Calculated properties

At the LC-ωPBE-D3(BJ)/SMD//B3LYP-D4 level, the aqueous oxidation of the Si-H bond of Si(AsH2)(SiH3)(OH)-H (a cluster model of silicon with arsenic) by H2O2 (3 further explicit waters, etchant at 1 mol/L, an alternative to the lowest path found, one-step oxidation) (remark: this method missed its lab check) shows a ΔG‡ at 25 °C (maximum rise in G from the reactants or any prior minimum) of 187.5 kJ mol⁻¹.
At the rev-vdW-DF2 level, an ordered monolayer of the phosphonic acid C10H6F17O3P (R-PO(OH)2 → RPO3H* + ½ H2, R = 1H,1H,2H,2H-perfluorodecyl) on bare Cu(111) substrate (2.6 molecules per square nanometre, with 1 in the computational cell) (remark: not checked against measurements) shows a monolayer formation energy per molecule from the uncoated substrate and the vapor (negative values favorable) of -1.45 eV, an areal reaction energy ΔE/A (uncoated surface and gas as reference, ΔE < 0 favorable) of -3.8 eV/nm² and a Φ_bare of 5.08 eV.
At the HSE06 ΔSCF on r2SCAN geometries level, a F_O-N_O pair in monoclinic Ga2O3 (charge 0, on the O site with 3 Ga at 1.84 to 1.94 Å and the O site with 4 Ga at 1.87 to 2.07 Å, atom: F with 3 Ga at 1.88 to 2.25 Å, part of the defect) (remark: such values missed their lab check, which had only other elements) shows a F 1s core-level shift with respect to F_O in the +1 charge state of -0.72 eV.
At the detailed balance with unit sticking on rev-vdW-DF2 level, CH2CNH adsorbed on Ni/Si-terminated NiSi(111) (remark: this method missed its lab check on binding energies) shows a base-10 logarithm of the desorption rate constant in s⁻¹ at 200 °C of -8.4, a base-10 logarithm of the desorption rate constant in s⁻¹ at 300 °C of -3.6 and a base-10 logarithm of the desorption rate constant in s⁻¹ at 400 °C of -0.3.
At the r2SCAN+rVV10//rev-vdW-DF2 level, *IrH(CO)4 → *Ir(CO)4 + *H over Ir(111) (remark: the same calculation in rev-vdW-DF2 missed its lab check; it probably has a faster way to split; only an estimate, as no saddle converged; a reactant or product has no intact minimum) shows an ETS relative to the gas-phase reactant of -3.82 eV.
According to HSE06, a V_O-V_Zr pair in ordered Hf0.5Zr0.5O2 (Pc, no. 7) (polar orthorhombic phase, Hf and Zr in alternate (001) planes, charge -1, spin 1/2, on the O site with 1 Hf and 2 Zr at a mean 2.11 Å, about C1 symmetry, nucleus: Zr with 8 O at 2.04 to 2.73 Å, 2.73 Å from the atom with the most spin) (remark: this charge is never the stable one) has a CQ(⁹¹Zr) of -23.4 MHz, an asymmetry parameter η of 0.66, a local spin population from Voronoi analysis of -0.008 electrons, a Ns↑ − Ns↓ in the atom's PAW sphere of -0.001 electrons and an atomic d spin population ρd (PAW sphere) of -0.005 electrons.
At the RPBE//r2SCAN+rVV10 level, the etch step (*O)SiF3 + COF2(g) → *OCOF + SiF4(g) (COF2 breaking the last Si-O back bond; once the site has reacted with 1 HF) on α-quartz SiO2(0001) with 9.7 geminal silanols per nm² (1.44 nm² cell) (remark: r2SCAN+rVV10 missed its lab check on barriers) shows an activation energy from the adsorbed state of 3.82 eV, an energy of the transition state with respect to the infinitely separated reactants of 4.03 eV and a ΔE‡_rev (adsorbed products → TS) of 3.47 eV.
According to r2SCAN with HSE06 band edges, W_Ta in B-O5Ta2 has a maximum stable charge state, q_max of 1 e.
At the PBEsol level, ZrO2 in the polar orthorhombic Pca2_1 structure with La replacing 6.25% and Al replacing 6.25% of the cations, charge-balanced by vacancies on 3.12% of the O sites (mechanically free, single Zr28La2Al2O62 SQS, monodomain, long axis as 1, polarization as 3, sign of P taken from the fluorite reference) (remark: not checked against measurements; the polar phase is strongly distorted) shows a C11 of 280 GPa, a C22 of 320 GPa, a C33 of 353 GPa, a C23 of 119 GPa, a C13 of 108 GPa and a C12 of 115 GPa.
At the r2SCAN+rVV10 level, the reaction H2(g) + Cl* → H* + HCl(g) (exchange with a surface group; the two bonds swap partners) at a surface Si atom on Cl-terminated Si(001)-(2×1) with one subsurface Ge atom directly below the reaction site (surface supercell of 2.36 nm²) (remark: not checked against measurements) shows an activation energy from the adsorbed state of 2.01 eV, an ETS − E(separated reactants) of 1.98 eV and a ΔE‡_rev (adsorbed products) of 1.34 eV.
According to PBEsol + Boltzmann transport, CsCl-type NiAl(111), Al termination, smooth bare surface (slab cell with in-plane area A = 128 Å^2) (remark: the same calculation in r2SCAN missed its lab check on pure metals) has a 1 − p, with p the Fuchs specularity parameter (0 for specular reflection) of 0.765, a (ρ_film − ρ0)·t/2 for a thick film with two identical surfaces of 11.97 μΩ cm nm, a surface diffuseness 1 − p of the unrelaxed structure (0 = fully specular) of 0.768 and a surface-scattering contribution to the resistivity–thickness product per surface, thick-film limit, for fully diffuse scattering (p = 0) of 15.65 μΩ cm nm.
At the ωB97X-D3(BJ) level, the insertion MoO2I2(g) + SiF2(g) → MoO2(SiF2I)I(g) (remark: a species has a lower, rearranged form) shows an entropy of reaction at 298 K and 1 bar of -156.2 J/(mol K) and a ΔZPVE from reactants to products of 6.1 kJ mol⁻¹.